- Ag$_{2}$IBr in Imm2, #44: PBE+D3 energy relative to the ordered P4/nmm structure -1.351 meV/atom
- AuGaTe$_{2}$ in I4$_{1}$/amd, #141: PBE (remark: doubtful) energy relative to the ordered P4/nmm structure -0.173 meV/atom
- Nb$_{2}$CN in P4/mmm, #123: PBE energy relative to the ordered P4/nmm structure -0.682 meV/atom
- YInN$_{2}$ in I4/mmm, #139: PBE energy relative to the ordered P4/nmm structure 18.26 meV/atom